Calculated properties

[r2SCAN] NiPt3Si [Pmma]: E_f = -0.4 eV per atom
[a learned potential (on structures that it relaxed and DFT didn't)] layered perovskite La2Ti2O7 [P21], ion: Cu, by: interstitial, directions: 1: ML-potential diffusion barrier for interstitial copper along the most favourable path = 0.39 eV
[r2SCAN+rVV10] CaZrBi2 [P-3m1]: bulk modulus B0 = 54 GPa
[r2SCAN] Ni6GaGe2Sb [Pmc21]: calculated energy band gap = 0.0 eV
[r2SCAN+U] Sr8MgV3O16 [C2/m]: maximum local moment m_max = 0.73 μB, magnetic polarization J = 0.00 T, E(lowest non-FM order) − E(FM) = -1 meV per magnetic atom
[PBE0] ZnZr(PO4)2 [I-4m2]: E_f = -2.6 eV per atom
[r2SCAN+rVV10] AgUVO6 [P21/c]: shear modulus μ = 26 GPa, Young's modulus = 68 GPa
[RPBE] (10-10) delta-MoN surface [P63mc], slab: large: H adsorption energy (RPBE) = -0.52 eV
[HSE06] KYO2 [P63/mmc]: E_f = -2.8 eV per atom
[r2SCAN] PaAl3 [Pm-3m]: bulk modulus B0 = 99 GPa
[r2SCAN] (110) NbCoSi surface [F-43m], spin-restricted: ionization potential (IP) = 4.3 eV
[r2SCAN] Pt2ZnAl [P4/mmm]: bulk modulus B0 = 198 GPa